Simulation summary

When an O atom (bonded to 2 In and 1 Ga; 3.10 Å from the defect) at an O vacancy holding two H (charge +2; as one H on metal and a hydroxyl; the missing O was bonded to 3 In and 1 Zn; nearest metals In at 1.8 Å, Zn at 2.0 Å, In at 2.4 Å, In at 2.6 Å and Ga at 3.5 Å) in InGaZnO₄ in the amorphous state is calculated with LAK on r2SCAN geometries (remark: such values missed their lab check; a learned potential made the glass; includes a lasting rearrangement of the glass), the NQCC C_Q for ¹⁷O is 5.37 MHz.